First-principles data

zinc-blende GaAs (F-43m), As on Ga's site next to a vacancy of Ga, charge -1, atom: As with 3 Ga at 2.40 to 2.42 Å, 2.2 Å from the defect by PBEsol ΔSCF on r2SCAN geometries (remark: such values missed their lab check; one k-point can split like atoms by about 0.3 eV) -> ΔEB(As 3d) relative to the perfect crystal -0.83 eV
As-terminated In0.5Ga0.5As(001)/Al2O3 heterostructure, As atom (bonded to 1 Ga at 2.49 Å, 1 As at 2.50 Å and 1 In at 2.63 Å; 0.0 Å from the defect's centre; 1.0 Å into the In0.5Ga0.5As from the interface) at an As dangling bond (backed by one As, one Ga and one In) (charge -1; 1.0 Å into the In0.5Ga0.5As from the interface) in a stack by r2SCAN ΔSCF on HSE06 geometries (remark: atoms' shifts narrowly missed their lab check; one small model of the interface; the alloy is an ordered stand-in) -> ΔBE (As 3d, same atom, with defect minus without) -1.23 eV
CuAu-type InGaAs2, Cu_Ga, In and Ga in alternate (001) planes (the real alloy is mostly random), charge -2, atom: As with 1 Cu at 2.39 Å, 1 Ga at 2.44 Å and 2 In at 2.59 Å, 2.4 Å from the defect by PBEsol ΔSCF on r2SCAN geometries (remark: such values missed their lab check; one k-point can split like atoms by about 0.3 eV) -> ΔEB(As 3d) relative to the perfect crystal -0.73 eV